DFT results

With HSE06-D3(BJ)//r2SCAN+rVV10, we obtain for the reaction Te(C2H5)2(g) → TeC2H5* + C2H5* (dissociative adsorption; TeC2H5 goes to the Sb atom and C2H5 to the Ga atom) at two bonded surface atoms (bare Ga and bare Sb) on clean GaSb(110) (1.58 nm² cell) (remark: r2SCAN+rVV10 missed its lab check on barriers) an activation barrier (from the adsorbed state) of 1.88 eV, a transition-state energy (relative to the separated reactants) of 0.24 eV and a reverse barrier of 1.20 eV.
With HSE06 hybrid DFT, we obtain for an Ag<sub>In</sub> center in zinc-blende indium monophosphide (No. 216) (N↑ − N↓ equivalent to 2 μB at q = 0 and 1 μB at q = -1) (remark: such barriers missed their lab check, and real ones can be far lower) a Marcus capture barrier (electron capture at charge 0) of 1.75 eV and a Marcus capture barrier (hole capture at charge -1) of 0.11 eV.
Calculations on a Cl atom (bonded to W; accepting an H bond from O; one of 5 alike) of intact adsorbed WCl6 on OH-terminated amorphous HfO<sub>2</sub> (6.7 OH nm⁻²) (adsorbate coverage of 0.84 per nm²) with r2SCAN on r2SCAN+rVV10 geometries (remark: one small patch, and a learned potential made the glass; at best metastable, as a reacted form is lower; a bond of the surface opens) yield a Bader charge of Cl (ground state) of -0.56 e, a Bader charge of Cl (with the core hole, counting its charge) of 0.05 e, an adsorbate's gain of Bader electrons with the core hole (which overstates the charge transfer) of 0.18 and a range of the initial-state Cl 2p3/2 shifts over the like atoms (highest less lowest) of 0.31 eV.
With optB88-vdW//rev-vdW-DF2, we obtain for Si(CH<sub>3</sub>)<sub>2</sub> adsorbed on Al/Cu-terminated θ-CuAl<sub>2</sub> (101) slab (remark: the same calculation in rev-vdW-DF2 missed its lab check) a formation energy (against CH4(g), SiH4(g) and H2(g)) of 0.27 eV.
With HISS + transition-state theory with r2SCAN prefactors, we obtain for Cl interstitial defect in amorphous InGaZnO<sub>4</sub>, cooling rate = 270 K/ps (site average) (remark: a learned potential made the glass; not checked against measurements; a lower hop is often missed; one hop doesn't show how mobile it is) a log10 of the lowest-barrier hop's rate per second (charge -1, Cl moves to another place, at 100 °C) of -1.7, a log10 of the lowest-barrier hop's rate per second (charge -1, Cl moves to another place, at 250 °C) of 2.3 and a log10 of the lowest-barrier hop's rate per second (charge -1, Cl moves to another place, at 400 °C) of 4.6.
Calculations on the aqueous reaction Si(OH)<sub>3</sub>-NHSiH<sub>3</sub> + OH⁻ (Si–N scission, SiN_x cluster model) (1 explicit waters beyond the reactants, c(etchant) = 1 mol/L, associative) with ωB97M-V/C-PCM//B3LYP-D4 (remark: this method missed its lab check; with so few waters the separated reactants lie too high, so the etchant seems too reactive) yield a Gibbs energy of the reactant complex relative to the separated reactants (25 °C) of -36.3 kJ/mol, a Gibbs energy of the first transition state relative to the separated reactants (Si-O forms and H transfer, 25 °C) of 9.4 kJ/mol, a Gibbs energy of the first intermediate relative to the separated reactants (adduct, 25 °C) of -27.6 kJ/mol, a Gibbs energy of the second transition state relative to the separated reactants (H transfer, 25 °C) of 15.6 kJ/mol, a Gibbs energy of the second intermediate relative to the separated reactants (adduct, 25 °C) of 16.7 kJ/mol and a Gibbs energy of the product complex relative to the separated reactants (25 °C) of -59.9 kJ/mol.
Calculations on the Si-N bond-breaking reaction in wet etching of silicon nitride (modeled as a Si(NH<sub>2</sub>)F<sub>2</sub>-N(SiH<sub>3</sub>)<sub>2</sub> cluster) by aqueous OH⁻ with N(CH<sub>3</sub>)<sub>4</sub>⁺ (microsolvated by 3 additional H2O, c(preassociated etchant) = 1 mol/L, associative path) with r2SCAN-D4/SMD//B3LYP-D4 (remark: this method missed its lab check; ωB97M-V's Si-N barriers are far below those from measured etch rates) yield a Gibbs energy barrier at 25 °C (largest rise from the reactants or any minimum reached first) of 59.0 kJ/mol and a log10 of the Eyring rate per bond in s⁻¹ (25 °C, 1 mol/L of preassociated etchant) of 2.5.
Calculations on a Cl atom (in ClH2Si; bonded to Si, and to Zr of the surface) of the adsorbed product of the step O-H* + SiH2Cl2 → O-SiH2Cl* + HCl on OH-terminated m-ZrO<sub>2</sub>(-111) (4.5 bridging OH nm⁻²) (adsorbate coverage of 0.75 per nm²) with r2SCAN ΔSCF on r2SCAN+rVV10 geometries (remark: its lab check passed, but had no case like this; the product may have lower forms) yield a core-level Cl 2p3/2 binding energy (from the vacuum level of the adsorbate-free surface, calibrated to one measured line) of 203.37 eV.
Calculations on random substitution of cobalt by zinc in cobalt disilicide (CoSi<sub>2</sub>) (No. 225) (concentration 9% on the cobalt sublattice, 2.9 per 100 sites overall) with r2SCAN on PBEsol geometries yield a density of states at the Fermi level of 0.25 states/(eV atom).
Calculations on Os migration by the vacancy mechanism in PtAl2 (Fm-3m) (on Al's site, paired with a vacancy of Al) with r2SCAN meta-GGA (remark: not checked against measurements) yield a solute-vacancy binding energy (positive if they attract) of 0.98 eV.
With HSE06 ΔSCF on r2SCAN+rVV10 geometries, we obtain for an N atom (bonded to 2 C and Si, and to Ti of the surface; one of 2 alike) of intact adsorbed SiMe2(NMe2)2 on clean (101) face of TiO<sub>2</sub> in the anatase structure (adsorbate coverage of 0.86 per nm²) (remark: its lab check passed, but had no case like this) a core-level N 1s binding energy (from the vacuum level of the adsorbate-free surface, calibrated to one measured line) of 404.72 eV.
With r2SCAN + transition-state theory with a kT/h prefactor, we obtain for a regular Si-O bond near the interface of HfO2 on Si(001) (0.4 Å into the Si from interface 1, the upper (001) face of Si against HfO2, total charge 0, reaction: among the atoms of Si-O + HF, a step that breaks Si-O, Hf-O, O-Hf, O-H, Hf-F, Hf-O, O-Hf, Hf-O and Hf-F and forms Si-F, O-H, O-Hf, O-Hf, Hf-O, Hf-O and O-Hf) (remark: one path at one site in one model; a more direct path may be much lower; may include a change elsewhere in the stack; not checked against measurements) a log10 of the zero-point-corrected forward rate per second (at 125 °C) of -18.8, a log10 of the zero-point-corrected forward rate per second (at 400 °C) of -5.6, a log10 of the zero-point-corrected reverse rate per second (at 125 °C) of 10.4 and a log10 of the zero-point-corrected reverse rate per second (at 400 °C) of 11.7.
With ωB97M-V/C-PCM//B3LYP-D4, we obtain for the aqueous cleavage of the Si-O bond of Si(CH2CH2CF3)(CH3)2-OSiH3 (a cluster model of a silylated oxide or low-k film) by F⁻ (3 further explicit waters, etchant at 1 mol/L, associative path) (remark: this method missed its lab check) a Gibbs energy barrier at 25 °C (largest rise from the reactants or any minimum reached first) of 81.3 kJ/mol and a log10 of the Eyring rate per bond in s⁻¹ (25 °C, 1 mol/L of etchant) of -1.4.
With r2SCAN on HSE06 geometries, we obtain for the Ca<sub>Al</sub>-Zn<sub>Al</sub> associate in 2H-aluminium nitride (charge -1, spin 1/2, about Cs symmetry, nucleus: N with 2 Al at 1.85 to 1.86 Å, 1 Zn at 2.03 Å and 1 Ca at 2.19 Å, with the most spin) a quadrupole coupling eQVzz/h of ¹⁴N of 4.63 MHz and a net spin on the atom (in its Voronoi cell) of 0.677 electrons.
Calculations on a shorted capacitor of wurtzite Al0.67Sc0.33N (0001) on Mo(110) and under W(110) (8 cation planes thick, ordered alloy with zigzag chains of the rarer cation, bcc Mo and bcc W strained to fit the film, abrupt single-domain model, at the bottom electrode) with PBEsol on r2SCAN+rVV10 geometries (remark: the same calculation in r2SCAN+rVV10 missed its lab check; includes any change in the interface's bonding) yield a change in the electron barrier on polarization switching (pointing away from the electrode minus toward it) of -0.30 eV.
With r2SCAN meta-GGA, we obtain for polar orthorhombic (Pca21) Hf<sub>0.25</sub>Zr<sub>0.75</sub>O<sub>2</sub> with Mg on 3.12% of the cation sites and compensating vacancies on 1.56% of the O sites (unstressed, a single quasi-random Zr<sub>24</sub>Hf<sub>7</sub>MgO<sub>63</sub> supercell, uniform P reversal in which polar and spacer layers trade places) (remark: not checked against measurements) a switching barrier of 46.2 meV per formula unit, an energy of the reversed state relative to the start, with the dopants left in place of 17.5 meV per formula unit and a spontaneous polarization (half the charge switched along c) of 48.1 μC/cm².